First-principles data

MnSc2O4(OH) (P1) was studied in r²SCAN+rVV10, by a search for non-collinear orders, where its net magnetic moment (non-collinear calculation) equals 0.00 μB per formula unit.
ScCoNi3As4 (R3m) was studied in r²SCAN+rVV10, where its maximum local moment m_max equals 2.01 μB and its magnitude of the spin polarisation of the Fermi-level density of states equals 13 %.